When atomic F adsorbed on Al-terminated Ni2Al3(10-11) is calculated with detailed balance with unit sticking on RPBE//rev-vdW-DF2 (remark: the same calculation in rev-vdW-DF2 missed its lab check on binding energies), the log10 of the desorption rate constant in s⁻¹ (200 °C) is -44.1, the log10 of the desorption rate constant in s⁻¹ (300 °C) is -33.8 and the log10 of the desorption rate constant in s⁻¹ (400 °C) is -26.6.

When PF3 adsorbed on Rh(100) is calculated with detailed balance with unit sticking on rev-vdW-DF2 (remark: this method missed its lab check on binding energies), the log10 of the desorption rate constant in s⁻¹ (200 °C) is -2.3, the log10 of the desorption rate constant in s⁻¹ (300 °C) is 0.9 and the log10 of the desorption rate constant in s⁻¹ (400 °C) is 3.2.

When the cyclo-CH$_2$CH$_2$CH$_2$CH$_2$CH$_2$CH$_2$ adsorption structure on RuAl(110) with Al/Ru surface termination is calculated with detailed balance with unit sticking on r²SCAN+rVV10//rev-vdW-DF2 (remark: the same calculation in rev-vdW-DF2 missed its lab check on binding energies; the slab's lower magnetic state isn't used), the log10 of the desorption rate constant in s⁻¹ (200 °C) is 6.8, the log10 of the desorption rate constant in s⁻¹ (300 °C) is 8.3 and the log10 of the desorption rate constant in s⁻¹ (400 °C) is 9.3.

We ran detailed balance with unit sticking on r²SCAN+rVV10//rev-vdW-DF2 on Al(CH$_3$)$_3$* on Al/Cu-terminated θ-CuAl$_2$(101) (remark: the same calculation in rev-vdW-DF2 missed its lab check on binding energies; some starts fell apart, so it may be short-lived) and found that its log10 of the desorption rate constant in s⁻¹ (200 °C) is 6.4, its log10 of the desorption rate constant in s⁻¹ (300 °C) is 8.3 and its log10 of the desorption rate constant in s⁻¹ (400 °C) is 9.5.

When CH$_3$CH$_2$OH* on Pt(111) is calculated with detailed balance with unit sticking on optB88-vdW//rev-vdW-DF2 (remark: the same calculation in rev-vdW-DF2 missed its lab check on binding energies), the log10 of the desorption rate constant in s⁻¹ (200 °C) is 9.0, the log10 of the desorption rate constant in s⁻¹ (300 °C) is 10.2 and the log10 of the desorption rate constant in s⁻¹ (400 °C) is 11.0.

When AlHCl$_2$* on Al-terminated NiAl(100) is calculated with detailed balance with unit sticking on optB88-vdW//rev-vdW-DF2 (remark: the same calculation in rev-vdW-DF2 missed its lab check on binding energies), the log10 of the desorption rate constant in s⁻¹ (200 °C) is -10.4, the log10 of the desorption rate constant in s⁻¹ (300 °C) is -5.7 and the log10 of the desorption rate constant in s⁻¹ (400 °C) is -2.4.

We ran detailed balance with unit sticking on r²SCAN+rVV10//rev-vdW-DF2 on adsorbed CH$_3$CCH on the Al-terminated ZrAl$_3$(110) slab in the D0₂₃ structure (remark: the same calculation in rev-vdW-DF2 missed its lab check on binding energies) and found that its log10 of the desorption rate constant in s⁻¹ (200 °C) is -9.7, its log10 of the desorption rate constant in s⁻¹ (300 °C) is -5.0 and its log10 of the desorption rate constant in s⁻¹ (400 °C) is -1.7.